rVV10 run on Pb2Sn2SeS2Te [Amm2, no. 38] (remark: doubtful: the cell and its end members may not have kept one structure) finished: energy relative to the composition-weighted average of Pb2Sn2S3Te and Pb2Sn2Se3Te in their Amm2 forms = 5.484 meV/atom